DFT results

crystal	symmetry	functional	transverse speed of sound in a polycrystal [km/s]	elastic Debye temperature [K]	lab value
monoclinic AgCuGe4P6	Cm, no. 8	MACE-MPA-0 (machine-learned potential)	2.245	276.8	-
Mg2Si2P3Bi	C2	DFT (PBEsol)	2.598	304.5	-
cubic Co6SiGe	Fm-3m, no. 225	PET-OMat-S (machine-learned potential)	2.580	388.2	-
orthorhombic Ga2AlRh3Ir3Sc3	Imm2, no. 44	MACE-MPA-0 (machine-learned potential)	2.672	359.6	-
Zn4Al3GaP4O4	P1	MACE-MPA-0 (machine-learned potential)	2.984	397.8	-
monoclinic Ag2Rh3IrCa4	Cm, no. 8	MACE-MPA-0 (machine-learned potential)	1.888	225.5	-
orthorhombic CuLi3	Pmm2, no. 25	HSE06 hybrid DFT	1.883	252.8	-
monoclinic Ga3AlSb3As	Pm, no. 6	DFT (PBEsol)	2.475	272.6	-
Zn2Sn2Bi3As	C2	r2SCAN meta-GGA	1.777	185.8	-
Ta5NbCd3Ag	Amm2	PET-MAD-S 1.6 (machine-learned potential)	2.031	255.7	-
rhombohedral Zr3Se2S	R32, no. 155	PET-OMAD-S (machine-learned potential)	3.476	431.9	-
NiB	Pnma	DFT (PBEsol)	4.058	679.4	-
rhombohedral NiCo3ScMg	R3m, no. 160	PET-OMat-S (machine-learned potential)	3.055	427.3	-
triclinic Al2CdSeTe3	P1, no. 1	SG4	1.840	196.4	-
cubic In4Pd3Ni	Im-3m, no. 229	PET-OMAD-S (machine-learned potential)	1.862	244.8	-
cubic ZnCdRbCsF6	F-43m, no. 216	PET-MAD-S 1.6 (machine-learned potential)	2.435	322.6	-
orthorhombic Zn5MgGeO8	Immm, no. 71	rigid-ion Morse (force field)	3.851	595.8	-
CsBr	R3m	r2SCAN meta-GGA	1.162	106.1	CsBr (CsCl structure, Pm-3m): transverse speed of sound 1.393 km/s (polycrystal, derived from elastic constants and density, VRH average); CsBr (Pm-3m): Debye temperature 125 K (from measurements near half the Debye temperature)
triclinic GaAlIn2Te4	P1, no. 1	r2SCAN meta-GGA	1.441	148.6	-
Mg2Cd2SeTe3	Fmm2	optPBE-vdW	1.692	175.3	-
YAl2GaN4	Pmm2	DFT (PBEsol)	3.680	532.9	-
In6AlP7	I-4m2	DFT (PBEsol)	2.741	313.0	-
monoclinic Au2AgTa3	C2/m, no. 12	PET-OMat-S (machine-learned potential)	2.012	258.7	-
monoclinic Ag6AsPS8	Pm, no. 6	PET-MAD-S 1.6 (machine-learned potential)	1.726	207.2	-
monoclinic Y6Ge3SeS2	C2/m, no. 12	PET-OMAD-S (machine-learned potential)	2.848	330.9	-
orthorhombic YSc4N5	Immm, no. 71	r2SCAN meta-GGA	5.765	824.1	-
monoclinic Zn4S2SeTe	Pm, no. 6	DFT (PBEsol)	2.401	285.3	-
orthorhombic Ru6Zr2HfSc3	Immm, no. 71	PET-OMat-S (machine-learned potential)	2.878	373.3	-
orthorhombic Al6Mn3V2Nb	Imm2, no. 44	MACE-MPA-0 (machine-learned potential)	2.715	385.2	-
orthorhombic CoVZr	Imma, no. 74	DFT (PBEsol)	2.803	384.3	-
YScSi2O7	C2	DFT (PBEsol)	4.125	598.1	-
monoclinic InAu2Ag4	Cm, no. 8	PET-OMAD-S (machine-learned potential)	1.538	199.9	-